Simulation summary

* wurtzite aluminium nitride, nitrogen–aluminum divacancy (Vac$_\text{N}$–Vac$_\text{Al}$), charge +1, spin 1/2, about C1 symmetry, nucleus: N with 3 Al at 1.86 to 1.88 Å, with the most spin: HSE06 hybrid DFT integrated p spin density inside the atomic PAW sphere 0.510 electrons
* Al/W co-doped tetragonal Hf$_{0.5}$Zr$_{0.5}$O$_2$ (P42/nmc) with 12.5% Al and 6.25% W on the cation sites, fully relaxed Hf$_{13}$Zr$_{13}$Al$_4$W$_2$O$_{64}$ supercell, one special quasi-random structure: DFT-LDA (remark: the same calculation in r2SCAN+rVV10 missed its lab check; the tetragonal cell is distorted, and is tetragonal only on average) mean static relative permittivity at constant strain 29.6, smallest eigenvalue of the static ε$_r$ tensor at zero strain change 19.9, intermediate principal component of the static permittivity tensor (clamped) 29.6, highest principal static relative permittivity at constant strain 39.3
* threefold-coordinated Ga with a dangling bond, bonded to two As and one O, near the interface of Al$_2$O$_3$ on the Ga-terminated GaAs(001) surface, 0.8 Å into the GaAs from interface 1, the upper cation-terminated (001) face of GaAs against Al2O3, total charge 0, reaction: Ga• + H2 → Ga-H + H: HISS (remark: one path at one site in one model; the released atom ends up bonded, not free; not checked against measurements) E$_a$ (forward) 0.80 eV, activation energy for the reverse reaction, E$_a$,r 1.05 eV, total-energy change from initial to final state -0.25 eV
* monoclinic HfO2 (space group P21/c), vacancy of O next to a vacancy of O, charge +1, spin 1/2, on the O site with 4 Hf at a mean 2.20 Å and the O site with 3 Hf at a mean 2.08 Å, about C1 symmetry, nucleus: Hf with 5 O at 2.03 to 2.23 Å, 3.43 Å from the atom with the most spin: DD-PBE0 on HSE06 geometries (remark: hardly checked against measurements for such a metal; the orbital term is left out, and may be large; the isotropic part lacks core polarization) isotropic component of the ¹⁷⁷Hf hyperfine tensor -14.9 MHz, axial hyperfine constant b of hafnium-177 with A∥ = a + 2b 8.65 MHz
* Ru(0001)-(2×2) with 0.25 ML of O in hcp sites, Ru atom (in O2Ru; bonded to 2 O, and to 2 Ru of the surface) of reacted RuO4 (split into O2Ru (on Ru) and 2 × O (on Ru)), at a coverage of 0.99/nm²: r²SCAN on r²SCAN+rVV10 geometries (remark: other products may be lower) Bader atomic charge q(Ru) in the electronic ground state 1.15 e, atoms-in-molecules (AIM) charge on Ru with the core vacancy present and its charge counted 0.77 e, screening electrons gained by the adsorbate with the core hole (Bader count, which overstates charge transfer) 1.16
* an O vacancy in amorphous Ga-Zn oxide (Ga:Zn = 1:1), 162-atom sample no. 3: r2SCAN meta-GGA (remark: a learned potential made the glass; not checked against measurements; the RPA puts such levels lower in energy) E$_c$ − E(+2/0), lowest-energy site for each charge state -0.10 eV
* near-interfacial Si DB (three back bonds to C) with added F in a stack of SiO$_2$ on (11$\bar{2}$0)-face 4H-SiC, interface 1, 0.8 Å inside the 4H-SiC: TASK (remark: one site in one model; one charge is only metastable; a lower structure may be missing; the same calculation in HSE06 missed its lab check) thermodynamic charge-state transition energy (+2/+1) measured from the valence band top of 4H-SiC -0.22 eV
* solid Mo(C10H9)(allyl)(CO)2 (C10H9 has SMILES Cc1cc2cccc[c-]2c1), molecular solid crystallizing in P21/c, primitive cell containing 4 formula units: rev-vdW-DF2 density 1.694 g/cc, unique-axis length 9.190 Å